First-principles data

Ba2Ru2P2N (space group C2/m) by r²SCAN → formation energy -0.91 eV per atom
Ag6AuSn (space group P-6m2) by r²SCAN → electrons per atom (filled shells, Ag 4d) 9.9, band centre from the Fermi level (filled shells, Ag 4d) -4.93 eV, electrons per atom (filled shells, Au 5d) 9.8, band centre from the Fermi level (filled shells, Au 5d) -4.23 eV, electrons per atom (filled shells, Sn 5s) 1.6, band centre from the Fermi level (filled shells, Sn 5s) -7.61 eV
Mn3Pt5 (space group Cmmm) by r²SCAN → electrons per atom (filled shells, Mn 3d) 5.5, band centre from the Fermi level (filled shells, Mn 3d) -3.11 eV, electrons per atom (filled shells, Pt 5d) 9.1, band centre from the Fermi level (filled shells, Pt 5d) -3.41 eV
La6Bi2AsSe3 (space group C2/m) by r2SCAN+rVV10 → plasma frequency 2.89 eV, rms Fermi velocity 4.90 ×10⁵ m/s, resistivity times mean free path 30.4 ×10⁻¹⁶ Ω m², lowest plasma frequency 2.53 eV, highest plasma frequency 3.27 eV, resistivity times mean free path along best axis 24.8 ×10⁻¹⁶ Ω m²
NaBiMnSe3 (space group P2_1/m) by r2SCAN+rVV10 → band centre from the valence band top (filled shells, Se 4p) -2.27 eV
Cs6CmS4 (space group P63mc) by r2SCAN+rVV10 → volume 40.8 Å³ per atom
Cs3TlCa2Br9 (space group P-3m1) by r2SCAN+rVV10 → energy above hull 51 meV/atom, cohesive energy 3.38 eV/atom, density 4.18 g/cm³, formation energy with spin-orbit coupling -1.876 eV/atom
BaPbHgCl6 (space group P-31c) by r2SCAN+rVV10 → formation energy -1.69 eV per atom